Computed values

We ran rev-vdW-DF2 on ZnEt2 adsorbed on bare Ta(110) (coverage 0.81 per nm², intact) (remark: at best metastable, as a reacted form is lower in r2SCAN+rVV10) and found that its shortest bond from adsorbate C to surface Ta is 2.27 Å. We ran RPBE on an interstitial C atom in RhSi (rhodium monosilicide) (Pnma) (remark: not checked against measurements) and found that its formation energy relative to that of C's most stable site (extreme Rh-rich limit, where a native defect costs no energy) is 1.38 eV, its formation energy relative to that of C's most stable site (extreme Si-rich limit, where a native defect costs no energy) is 0.96 eV and its formation energy relative to that of C's most stable site (chemical potentials midway between their two extremes) is 0.00 eV. When a Ga atom (bonded to 4 O; 3.97 Å from the defect) at interstitial H (charge -1; as H on metal; nearest metals Zn at 1.6 Å, Zn at 1.7 Å, Ga at 2.5 Å, Ga at 2.8 Å and In at 3.5 Å) in amorphous InGaZnO4 is calculated with LAK on r2SCAN geometries (remark: such values missed their lab check; a learned potential made the glass; usually not the lowest form at this charge; includes a lasting rearrangement of the glass), the quadrupole coupling C_Q of ⁷¹Ga is 14.3 MHz. We ran rev-vdW-DF2 on solid Hf(C6H10NO2)2(OtBu)2 (C6H10NO2 has SMILES CC([O-])=CC(=O)N(C)C) (molecular crystal, space group C2/c, 2 formula units per primitive cell, hypothetical packing copied from the Ti analogue) (remark: this method missed its lab check on differences between like compounds; this functional's sublimation energies depend on the pseudopotentials) and found that its static sublimation energy (no vibrations) is 158.1 kJ/mol, its sublimation enthalpy at 298 K (estimated as the static energy minus 2RT) is 153.2 kJ/mol, its energy to separate the crystal into unrelaxed molecules is 168.9 kJ/mol and its energy change of a free molecule on relaxing from its shape in the crystal is -10.7 kJ/mol.